According to PBE0@PBE, BaPbZr2O6 (space group Cm) has a calculated bandgap of 5.98 eV. At the DFT-LDA level, TaW3 (space group Pm-3n) (-2% biaxial strain in the (110) plane) shows a calculated bandgap of 0.00 eV.